DFT results

formula, space group, theory, remark, ΔH_f [eV per atom]
TiMo, Amm2, SevenNet-0 (machine-learned potential), -, -0.28
Zn3CdSb8, P1, hybrid DFT (HSE06), -, -0.10
In4AsSb3, P3m1, DFT (PBEsol), -, -0.08
Ni2Al2Ge, P-3m1, DFT (PBEsol), -, -0.50
GaAl2AsN2, P3m1, DFT (r2SCAN), -, -0.74
Rb2SrOsO6, Fm-3m, DFT-LDA, doubtful: it includes the strain energy of another functional's geometry, -2.00
TiTaNb2, Pmmm, MS-PBEl, -, 0.04
CaScCu2Pb2, P-3m1, DFT (r2SCAN), -, -0.39